According to HSE, polar orthorhombic (Pca21) Hf0.25Zr0.75O2 with Al on 6.25% of the cation sites and compensating vacancies on 1.56% of the O sites (stress-free, one quasi-random Zr23Hf7Al2O63 cell) (remark: not checked against measurements) has a bulk modulus K (VRH) of 192 GPa and a Hill-averaged shear modulus of 87 GPa.

At the r2SCAN+rVV10 level, cation-codoped polar orthorhombic HfO₂ containing Al (12.5% of cation sites) and W (6.25% of cation sites) (fully relaxed, single Hf₂₆Al₄W₂O₆₄ SQS) (remark: not checked against measurements) shows a bulk modulus K (VRH) of 155 GPa and a Hill-averaged shear modulus of 86 GPa.

At the r²SCAN level, cation-codoped polar orthorhombic HfO₂ containing Ca (6.25% of cation sites) and Ta (12.5% of cation sites) (fully relaxed, single Hf₂₆Ta₄Ca₂O₆₄ SQS) (remark: not checked against measurements; the atoms moved further after the cell was relaxed, which leaves some stress) shows a bulk modulus K (VRH) of 202 GPa and a Hill-averaged shear modulus of 108 GPa.

According to r²SCAN, cation-codoped polar orthorhombic Hf₀.₅Zr₀.₅O₂ containing Sc (12.5% of cation sites) and W (6.25% of cation sites) (fully relaxed, single Hf₁₃Zr₁₃Sc₄W₂O₆₄ SQS) (remark: not checked against measurements) has a bulk modulus K (VRH) of 181 GPa and a Hill-averaged shear modulus of 100 GPa.